Computed values

At the r2SCAN level, Nb<sub>2</sub>Se<sub>2</sub>S (space group No. 11) shows an enthalpy of formation of -1.1 eV atom⁻¹.

According to r2SCAN, TiW2Si6 (space group I4/mmm) has an enthalpy of formation of -0.3 eV atom⁻¹.

According to HSE06+D3, Nd<sub>4</sub>O<sub>4</sub>Se<sub>3</sub> (space group No. 38) has an enthalpy of formation of -3.0 eV atom⁻¹.

According to r2SCAN+U+rVV10, 2H-barium nickelate (space group P63/mmc) has an enthalpy of formation of -1.9 eV atom⁻¹.

According to r2SCAN, Ag2SnSeS2 (space group Cmc21) has an enthalpy of formation of -0.3 eV atom⁻¹.

At the r2SCAN level, Na<sub>2</sub>In<sub>3</sub>Ge (space group No. 156) shows an enthalpy of formation of -0.2 eV atom⁻¹.

According to r2SCAN, Mg<sub>2</sub>HfO<sub>4</sub> (space group No. 12) has an enthalpy of formation of -3.2 eV atom⁻¹.

According to r2SCAN, AgV<sub>3</sub>O<sub>8</sub> (space group No. 11) has an enthalpy of formation of -2.2 eV atom⁻¹.

According to r2SCAN, Nb4CN3 (space group R-3m) has an enthalpy of formation of -1.0 eV atom⁻¹.

At the r2SCAN level, Ag<sub>4</sub>Zn<sub>3</sub> (space group No. 139) shows an enthalpy of formation of 0.0 eV atom⁻¹.

According to r2SCAN, Sc<sub>2</sub>Fe<sub>3</sub>Co (space group No. 166) has an enthalpy of formation of -0.2 eV atom⁻¹.

At the r2SCAN level, eta6-Cu<sub>5</sub>Sn<sub>4</sub> shows an enthalpy of formation of 0.0 eV atom⁻¹.

According to HSE06+D3, CaUO2(SeO3)2 (space group P-1) has an enthalpy of formation of -2.1 eV atom⁻¹.

At the r2SCAN+rVV10 level, Li<sub>2</sub>TiAs<sub>2</sub> (space group No. 164) shows an enthalpy of formation of -0.8 eV atom⁻¹.

At the r2SCAN level, YPd5As (space group P4/mmm) shows an enthalpy of formation of -0.7 eV atom⁻¹.

According to r2SCAN, Sr<sub>3</sub>Ga<sub>4</sub> (space group No. 71) has an enthalpy of formation of -0.5 eV atom⁻¹.

At the r2SCAN+U level, NiTaO<sub>3</sub> (space group No. 2) shows an enthalpy of formation of -2.2 eV atom⁻¹.

At the r2SCAN level, Li<sub>2</sub>HfN<sub>2</sub> (space group No. 164) shows an enthalpy of formation of -1.4 eV atom⁻¹.

According to r2SCAN+rVV10, V5Ge3 (space group P63/mcm) has an enthalpy of formation of -0.4 eV atom⁻¹. In the lab, V5Ge3 (tetragonal, I4/mcm) shows a formation enthalpy of -331.8 kJ/mol (298 K).

According to r2SCAN, HgCdSeS (space group No. 160) has an enthalpy of formation of -0.5 eV atom⁻¹.

According to r2SCAN+rVV10, raspite-type PbWO<sub>4</sub> has an enthalpy of formation of -2.1 eV atom⁻¹. In experiments on PbWO4 (stolzite, I41/a), the formation enthalpy is -268.1 kcal/mol, or -1.938 eV/atom.

According to r2SCAN+U+rVV10, Ca2TiWO6 (space group P21/c) has an enthalpy of formation of -3.1 eV atom⁻¹.

At the r2SCAN level, Ba<sub>2</sub>VCl<sub>6</sub> (space group No. 14) shows an enthalpy of formation of -2.5 eV atom⁻¹.

At the r2SCAN+rVV10 level, BaZnPF (space group No. 129) shows an enthalpy of formation of -2.1 eV atom⁻¹.

According to r2SCAN+rVV10, In<sub>2</sub>GeS (space group No. 122) has an enthalpy of formation of -0.3 eV atom⁻¹.

According to r2SCAN, Na3SbO4 (space group P2/c) has an enthalpy of formation of -1.8 eV atom⁻¹. Experiment gives Na3SbO4 (phase not stated) a formation enthalpy of -352 kcal/mol (298 K).

According to r2SCANh, R-Nb2O5 (space group C2/m) has an enthalpy of formation of -2.9 eV atom⁻¹. Measurements on Nb2O5 (phase not stated) find a formation enthalpy of -1905 kJ/mol (298 K).

At the HSE06+D3 level, CdGa4As4S (space group R3m) shows an enthalpy of formation of -0.5 eV atom⁻¹.

At the r2SCAN+rVV10 level, Cs<sub>2</sub>PdAs<sub>2</sub> (space group No. 63) shows an enthalpy of formation of -0.7 eV atom⁻¹.

According to r2SCAN, KBaTa<sub>2</sub>O<sub>6</sub> (space group No. 225) has an enthalpy of formation of -3.1 eV atom⁻¹.

According to r2SCAN, Sm<sub>3</sub>TiSb<sub>5</sub> (space group No. 193) has an enthalpy of formation of -1.0 eV atom⁻¹.

According to r2SCAN, Ca<sub>3</sub>Fe<sub>2</sub>Re<sub>2</sub>O<sub>12</sub> (space group No. 1) has an enthalpy of formation of -2.3 eV atom⁻¹.